According to r2SCAN, Al2Rb2Si3O10 in #43 has a mass per unit volume of 2.98 g/cm^3, an energy above the convex hull of competing phases of 14 meV/atom and an energy of cohesion of 6.03 eV per atom.

According to PBE, an AuNa2(110) slab in #140 (alt. termination) has a specific surface energy of 0.38 J/m^2.

According to r2SCAN+rVV10, GaLiGeO4 in #91 has an electron density-of-states effective mass of 0.34 m₀, a m*_e along the lightest axis of 0.34 m₀, an effective electron mass m_n* in the direction of largest mass of 0.35 m₀, an energy separation to the next conduction band at the CBM of 2.26 eV, a m*_DOS,h of 7.87 m₀ and a minimum eigenvalue of the hole effective-mass tensor of 4.65 m₀.

At the r2SCAN+rVV10 level, a KNO2(110) slab in #44 shows an ionisation energy of 5.19 eV.